N$_{4}$SrTi$_{2}$Zn (space group P2$_{1}$3) by DFT (r2SCAN) → total magnetic moment per atom 0.00 μB/atom
Cs2MgGe4 (space group Cmcm) by DFT (r2SCAN) → total magnetic moment per atom 0.00 μB/atom
HfMo$_{3}$O$_{6}$ (space group P$\bar{1}$) by DFT (r2SCAN) (remark: the magnetic order is undecided) → total magnetic moment per atom 0.02 μB/atom
Pt2MoO7 (space group C2) by DFT (r2SCAN) → total magnetic moment per atom 0.00 μB/atom
O$_{6}$TbVZr (space group Pc) by DFT (r2SCAN) (remark: 4f moments left out) → total magnetic moment per atom 0.00 μB/atom
Rb2KNaTc2O3(PO4)2 (space group R3) by hybrid DFT (HSE06) → total magnetic moment per atom 0.00 μB/atom
F$_{4}$Fe$_{3}$O$_{2}$ (space group P4$_{2}$/mnm) by DFT (r2SCAN) → total magnetic moment per atom 0.00 μB/atom
HfMgZn$_{2}$ (space group Pmm2) by DFT (r2SCAN) → total magnetic moment per atom 0.00 μB/atom
Cu2NiWS5 (space group I-42m) by r2SCAN+rVV10 → total magnetic moment per atom 0.00 μB/atom
SnSe3 (space group C2) by r2SCAN+rVV10 → total magnetic moment per atom 0.00 μB/atom
CsCuFe$_{2}$Se$_{4}$ (space group P2) by DFT (r2SCAN) → total magnetic moment per atom 0.00 μB/atom
ZnHfO3 (space group P21) by DFT (r2SCAN) → total magnetic moment per atom 0.00 μB/atom
MoSe$_{3}$Y (space group P$\bar{1}$) by r2SCAN+rVV10 → total magnetic moment per atom 0.00 μB/atom
COsRe$_{4}$ (space group R$\bar{3}$m) by DFT (r2SCAN) → total magnetic moment per atom 0.00 μB/atom
Sr2FeRuO6 (space group C2/m) by r2SCAN+U → total magnetic moment per atom 0.00 μB/atom
CCuGe (space group P$\bar{3}$m1) by DFT (r2SCAN) → total magnetic moment per atom 0.00 μB/atom
PtS (space group P4$_{2}$/mmc) by hybrid DFT (HSE06) → total magnetic moment per atom 0.00 μB/atom
Ga$_{4}$Sb$_{2}$SeSn (space group I$\bar{4}$2m) by r2SCAN+rVV10 → total magnetic moment per atom 0.00 μB/atom
AlInN$_{4}$Sn$_{3}$ (space group Pm) by r2SCAN+rVV10 → total magnetic moment per atom 0.00 μB/atom
Cu$_{2}$InLaO$_{5}$ (space group Pna2$_{1}$) by DFT (r2SCAN) → total magnetic moment per atom 0.00 μB/atom
Zn2(CO3)S (space group P21/c) by r2SCAN+rVV10 → total magnetic moment per atom 0.00 μB/atom
GaVO4 (space group I-4) by DFT (r2SCAN) (remark: the magnetic order is undecided) → total magnetic moment per atom 0.00 μB/atom
CrMo$_{5}$S$_{8}$Tb (space group P1) by DFT (r2SCAN) (remark: 4f moments left out) → total magnetic moment per atom 0.00 μB/atom
C$_{10}$Ca$_{3}$CrFe$_{4}$Lu$_{2}$ (space group Amm2) by DFT (r2SCAN) → total magnetic moment per atom 0.47 μB/atom
Cu$_{2}$MoO$_{5}$ (space group Cmce) by r2SCAN+U → total magnetic moment per atom 0.00 μB/atom
Cu$_{3}$SiTe (space group I4/mmm) by r2SCAN+rVV10 → total magnetic moment per atom 0.00 μB/atom
Ge$_{2}$MoN$_{4}$ (space group P6$_{3}$) by DFT (r2SCAN) → total magnetic moment per atom 0.00 μB/atom
MgRu$_{3}$Sb$_{3}$ (space group P$\bar{6}$m2) by r2SCAN+rVV10 → total magnetic moment per atom 0.00 μB/atom
BInS$_{3}$ (space group Cm) by r2SCAN+rVV10 → total magnetic moment per atom 0.00 μB/atom
trirutile-type NiO$_{6}$Ta$_{2}$ by DFT (r2SCAN) → total magnetic moment per atom 0.00 μB/atom
GeInO (space group P4$_{2}$/mcm) by r2SCAN+rVV10 → total magnetic moment per atom 0.00 μB/atom
CuO$_{3}$Sn$_{2}$ (space group P$\bar{1}$) by r2SCAN+rVV10 → total magnetic moment per atom 0.00 μB/atom